First-principles data

BLYP run on tetragonal Lu₂SbO₂ [I4/mmm, No. 139] (remark: doubtful: it includes the strain energy of another functional's geometry) finished: energy of formation = -2.69 eV/atom
SevenNet-0 (machine-learned potential) run on tetragonal Mg₃BeTe₄ [P4̄m2, No. 115] finished: energy of formation = -0.75 eV/atom
PBEsol run on CsNa2Sb [R-3m] finished: energy of formation = -0.40 eV/atom
HSE06 run on orthorhombic SnMgPb₂S₄ [Pmm2, No. 25] (remark: doubtful: it includes the strain energy of another functional's geometry) finished: energy of formation = -0.68 eV/atom
r2SCAN run on tetragonal InLiGeSe₄ [I4̄, No. 82] finished: energy of formation = -0.73 eV/atom
PET-MAD-S 1.6 (machine-learned potential) run on Cd3Hg2S3Te2 [I-4m2] finished: energy of formation = -0.50 eV/atom
HSE06 run on orthorhombic ZrLi₂Rb₂Te₄ [C222, No. 21] finished: energy of formation = -1.17 eV/atom
r2SCAN+rVV10+SOC run on monoclinic C₄H₁₀F₄SiS₂ [P2₁/c, No. 14] finished: energy of formation = -0.95 eV/atom
PBEsol run on triclinic SnHgCu₂S₂Se₂ [P1, No. 1] finished: energy of formation = -0.28 eV/atom
r2SCAN+rVV10 run on trigonal WHfCN [P3m1, No. 156] (remark: doubtful: it includes the strain energy of another functional's geometry) finished: energy of formation = -0.51 eV/atom
BLYP run on BaSrZn6In [P-3m1], P-3m1 order with 0% unlike pairs (remark: doubtful: it includes the strain energy of another functional's geometry) finished: energy of formation = -0.24 eV/atom
PET-OMat-S (machine-learned potential) run on monoclinic Cd₂PdK₂Cl₈ [C2/m, No. 12] finished: energy of formation = -1.38 eV/atom